compound, system, functional, remark, result
the reaction cyclo[CH(SiH3)CHCHCHCH]* → (Cp)* + SiH3* on Co/Si-terminated CoSi(100), -, harmonic transition-state theory on rev-vdW-DF2, this method missed its lab check on barriers; it probably has a faster way to split, "log10(k_1/s⁻¹), forward step, T = 200 °C 5.5; log10(k_1/s⁻¹), forward step, T = 300 °C 6.8; log10(k_1/s⁻¹), forward step, T = 400 °C 7.7; log10 k_b (s⁻¹ per site, unit coverages) at 300 °C 4.1; log10 of the reactive sticking coefficient at 300 °C 0.0"
*CH₃CHO + *O → *CH₃CO + *OH on W(110), -, harmonic transition-state theory on r2SCAN+rVV10//rev-vdW-DF2, the same calculation in rev-vdW-DF2 missed its lab check on barriers, "log10(k_f/s⁻¹) at 200 °C, per site at unit coverages -3.2; log10(k_f/s⁻¹) at 300 °C, per site at unit coverages -0.3; log10(k_f/s⁻¹) at 400 °C, per site at unit coverages 1.7; log10 k_b (s⁻¹ per site, unit coverages) at 300 °C 4.9"
the reaction cyclo[SiSiSi]* → SiSiSi* on Mo(321), -, harmonic transition-state theory on RPBE//rev-vdW-DF2, an adsorbate's atoms are at most weakly bonded to each other; the saddle has no imaginary mode on a rigid slab, "log10(k_1/s⁻¹), forward step, T = 200 °C 10.9; log10(k_1/s⁻¹), forward step, T = 300 °C 11.2; log10(k_1/s⁻¹), forward step, T = 400 °C 11.4; log10(k_rev/s⁻¹) at 300 °C -1.4"
the reaction (Cp)* → cyclo[CCHCHCHCH]* + H* on Si-terminated TaSi2(10-12), -, harmonic transition-state theory on rev-vdW-DF2, this method missed its lab check on barriers, "log10(k_1/s⁻¹), forward step, T = 200 °C 4.6; log10(k_1/s⁻¹), forward step, T = 300 °C 6.2; log10(k_1/s⁻¹), forward step, T = 400 °C 7.3; log10 k_b (s⁻¹ per site, unit coverages) at 300 °C 3.4"
CHCHC(a) → CHC(a) + CH(a) at the Si-terminated NiSi₂(111) surface, -, harmonic transition-state theory on optB88-vdW//rev-vdW-DF2, the same calculation in rev-vdW-DF2 missed its lab check on barriers; a much lower path may exist, "log10(k_1/s⁻¹), forward step, T = 200 °C -13.9; log10(k_1/s⁻¹), forward step, T = 300 °C -9.2; log10(k_1/s⁻¹), forward step, T = 400 °C -5.9; log10 k_b (s⁻¹ per site, unit coverages) at 300 °C 3.1"
reaction Ni(dmap)* → Ni(CH3N(CH2)CH2CH(CH3)O)* + H* on Ni-terminated δ-Ni2Si(100) (axes b < a < c), dmap: 1-dimethylamino-2-propoxide, harmonic transition-state theory on r2SCAN+rVV10//rev-vdW-DF2, "the same calculation in rev-vdW-DF2 missed its lab check on barriers; the barrier may be too low, as DFT didn't follow the whole path", "log10(k_1/s⁻¹), forward step, T = 200 °C 3.6; log10(k_1/s⁻¹), forward step, T = 300 °C 5.3; log10(k_1/s⁻¹), forward step, T = 400 °C 6.5; log10 k_b (s⁻¹ per site, unit coverages) at 300 °C 8.0"
CH₃NH* → CH₃* + NH* on Si-terminated PtSi(011) (b < a < c), -, harmonic transition-state theory on r2SCAN+rVV10//rev-vdW-DF2, the same calculation in rev-vdW-DF2 missed its lab check on barriers, "log10(k_1/s⁻¹), forward step, T = 200 °C -17.0; log10(k_1/s⁻¹), forward step, T = 300 °C -11.8; log10(k_1/s⁻¹), forward step, T = 400 °C -8.1"
the reaction Me-amd* + N2H4* → HMe-amd* + NH2NH* on Ir(111), "HMe-amd: N,N'-dimethylacetamidine, Me-amd: N,N'-dimethylacetamidinate", harmonic transition-state theory on optB88-vdW//rev-vdW-DF2, "the same calculation in rev-vdW-DF2 missed its lab check on barriers; the barrier may be too low, as DFT didn't follow the whole path", "log10(k_f/s⁻¹) at 200 °C, per site at unit coverages 6.2; log10(k_f/s⁻¹) at 300 °C, per site at unit coverages 7.2; log10(k_f/s⁻¹) at 400 °C, per site at unit coverages 7.9; log10 k_b (s⁻¹ per site, unit coverages) at 300 °C 8.5"
"loss of one Cl atom from adsorbed SiClOH to the surface, forming SiOH* and Cl*, on Si-terminated Mo₃Si(110)", -, harmonic transition-state theory on rev-vdW-DF2, this method missed its lab check on barriers, "log10(k_1/s⁻¹), forward step, T = 200 °C 9.7; log10(k_1/s⁻¹), forward step, T = 300 °C 10.4; log10(k_1/s⁻¹), forward step, T = 400 °C 10.9; log10 k_b (s⁻¹ per site, unit coverages) at 300 °C 10.3"
the reaction Ta(N(CH3)2)2(NH)* → Ta(N(CH3)2)2* + NH* on N-terminated ε-TaN(10-11), -, harmonic transition-state theory on optB88-vdW//rev-vdW-DF2, "the same calculation in rev-vdW-DF2 missed its lab check on barriers; the saddle has no imaginary mode on a rigid slab; the barrier may be too low, as DFT didn't follow the whole path", "log10(k_1/s⁻¹), forward step, T = 200 °C -0.2; log10(k_1/s⁻¹), forward step, T = 300 °C 2.1; log10(k_1/s⁻¹), forward step, T = 400 °C 3.7; log10 k_b (s⁻¹ per site, unit coverages) at 300 °C 6.5"
*CH₂NH → *CHNH + *H on the N/Ti-terminated TiN(100) facet, -, harmonic transition-state theory on r2SCAN+rVV10//rev-vdW-DF2, the same calculation in rev-vdW-DF2 missed its lab check on barriers, "log10(k_1/s⁻¹), forward step, T = 200 °C 0.7; log10(k_1/s⁻¹), forward step, T = 300 °C 2.5; log10(k_1/s⁻¹), forward step, T = 400 °C 3.8; log10 k_b (s⁻¹ per site, unit coverages) at 300 °C 6.3; log10 of the reactive sticking coefficient at 300 °C -4.4"
reaction SiCH3* + H* → CH4* + Si* on Si-terminated TiSi(210) (axes b < c < a), -, harmonic transition-state theory on optB88-vdW//rev-vdW-DF2, "the same calculation in rev-vdW-DF2 missed its lab check on barriers; a lower path, on which other bonds change too, may exist", "log10(k_f/s⁻¹) at 200 °C, per site at unit coverages -8.0; log10(k_f/s⁻¹) at 300 °C, per site at unit coverages -4.0; log10(k_f/s⁻¹) at 400 °C, per site at unit coverages -1.3; log10 k_b (s⁻¹ per site, unit coverages) at 300 °C -6.4"
reaction CCCHCHCC* → CHCHCC* + C2* on Si/Ti-terminated C54-TiSi2(131) (axes a < b < c), -, harmonic transition-state theory on r2SCAN+rVV10//rev-vdW-DF2, the same calculation in rev-vdW-DF2 missed its lab check on barriers; the saddle has no imaginary mode on a rigid slab; a much lower path may exist; the saddle is mainly another motion than the bond's breaking, "log10(k_1/s⁻¹), forward step, T = 200 °C -5.4; log10(k_1/s⁻¹), forward step, T = 300 °C -2.1; log10(k_1/s⁻¹), forward step, T = 400 °C 0.2; log10 k_b (s⁻¹ per site, unit coverages) at 300 °C -2.0"
the reaction CHCHCHCHCCHC* + O* → CCHCHCHCCHC* + OH* on Rh(111), -, harmonic transition-state theory on rev-vdW-DF2, this method missed its lab check on barriers, "log10(k_f/s⁻¹) at 200 °C, per site at unit coverages -0.5; log10(k_f/s⁻¹) at 300 °C, per site at unit coverages 2.0; log10(k_f/s⁻¹) at 400 °C, per site at unit coverages 3.7; log10 k_b (s⁻¹ per site, unit coverages) at 300 °C 2.5"
*AlH₃Br → *AlH₂Br + *H on the Al/Sc-terminated Al₃Sc(111) facet, -, harmonic transition-state theory on optB88-vdW//rev-vdW-DF2, the same calculation in rev-vdW-DF2 missed its lab check on barriers; the saddle has no imaginary mode on a rigid slab; the saddle is mainly another motion than the bond's breaking, "log10(k_1/s⁻¹), forward step, T = 200 °C 11.2; log10(k_1/s⁻¹), forward step, T = 300 °C 11.3; log10(k_1/s⁻¹), forward step, T = 400 °C 11.3; log10 k_b (s⁻¹ per site, unit coverages) at 300 °C 7.8"
PH₂* → PH* + H* on Co(0001), -, harmonic transition-state theory on rev-vdW-DF2, this method missed its lab check on barriers; the saddle is mainly another motion than the bond's breaking, "log10(k_1/s⁻¹), forward step, T = 200 °C 10.5; log10(k_1/s⁻¹), forward step, T = 300 °C 10.9; log10(k_1/s⁻¹), forward step, T = 400 °C 11.2; log10 k_b (s⁻¹ per site, unit coverages) at 300 °C 7.2"